{"compound": "Ca2RhIr3Sn4", "space_group": "P-4m2", "method": "DFT-r2SCAN", "mean Ca Bader volume [Å^3]": 14.4, "mean Rh Bader volume [Å^3]": 21.7, "mean Ir Bader volume [Å^3]": 27.6, "mean Sn Bader volume [Å^3]": 20.3}